Calculated properties

fivefold site on the (100) surface of ScF3, top Sc atom (originally bonded to 5 F) carrying 1 I (the surface has 1 F fewer), 1.62 nm² supercell by r2SCAN+rVV10 → Bader atomic charge of Sc 2.24 e, Sc atom outward displacement 0.02 angstrom, shortest scandium–surface bond length 1.98 angstrom, no. of Sc-surface bonds left 5